DFT results

Compound  Theory  Remark  Energy relative to the bulk α (corundum, R-3c) phase [meV per cation]
bulk θ (C2/m) Al2O3  LDA on r2SCAN+rVV10 geometries  not checked against measurements  127.8